First-principles data

[r2SCAN+rVV10] C₆H₈CdCl₂N₂ [P2₁/m]: elastic stiffness C44 = 5.6 GPa, elastic stiffness C55 = 9.2 GPa, elastic stiffness C66 = 2.3 GPa, elastic stiffness C15 = -5.5 GPa, elastic stiffness C25 = 0.4 GPa, elastic stiffness C35 = -7.7 GPa
[r²SCAN] UPu₃P₄ [Pm3̄m]: DOS at EF with SOC = 1.01 per eV per atom
[r2SCAN+rVV10] Na₂Sc₂HfSe₆ [C2/m]: electron band mass = 0.65 mₑ
[r²SCAN] MgNbCo₂ [Fm3̄m]: formation enthalpy = -0.1 eV per atom
[r²SCAN] Cu₆Au₈Ga [R3̄]: gallium 4p occupation number per atom = 2.5, normalized first moment of the occupied Ga 4p projected density of states about EF = -4.12 eV
[r2SCAN shifted to the HSE06 gap] CsGaHP₃O₁₀ [P2/c]: RI at 589 nm (46° from the c axis) = 1.55, refractive index at 589 nm for light polarized along b = 1.56, n(589 nm) at 19° from the a axis = 1.58
[r2SCAN+rVV10] In4S3 [Pnnm]: band gap pressure coefficient = -67.9 meV/GPa, theoretical change in band gap per unit volumetric strain = 2.38 eV, theoretical V(∂Eg^dir/∂V) = 1.63 eV, bulk modulus B = 35.0 GPa
[r²SCAN] Sr2PdIn3 [Cm]: reflectance at 450 nm = 54 %, reflectance at 550 nm = 59 %, reflectance at 633 nm = 60 %, reflectance at 650 nm = 58 %